Simulation summary

compound	space group	system	functional	remark	result
beta-silicon nitride	-	magnesium-phosphorus pair (Mg(Si)–P(Si)), in its lowest form at each charge	HSE06	not checked against measurements	trace of the relaxation volume tensor for q = +1, E_F at the VBM 6.7 Å3; defect relaxation volume in charge state +1 at E_F = E_CBM 8.9 Å3
wurtzite GaN	P63mc	F on N's site next to a vacancy of Ga, in its lowest form at each charge	HSE06	not checked against measurements	defect relaxation volume for q = 0 4.9 Å3; dE_f/dε for biaxial strain in the (001) plane, tension positive, q = 0 -94 meV/%; dE_f/dε for uniaxial stress ∥ [100] (ε > 0 in tension, q = 0, min. over orientations) -43 meV/%; highest slope of formation energy vs. tensile strain among defect orientations, uniaxial stress along [100], charge 0 -15 meV/%
tetragonal rutile stannic oxide	-	indium-nitrogen pair (In(Sn)–N(O)), in its lowest form at each charge	r2SCAN	the pair may not be bound; not checked against measurements	trace of the relaxation volume tensor for q = -1, E_F at the VBM 7.8 Å3; defect relaxation volume in charge state -1 at E_F = E_CBM -0.8 Å3
niobium diboride	P6/mmm, hexagonal	F at a vacancy trap on the Nb sublattice, F next to 1 B, host B displaced off the lattice sites	r2SCAN	the real crystal is probably full of vacancies, unlike this ideal one; rough, from a coarse k-mesh	V_rel 0.1 Å3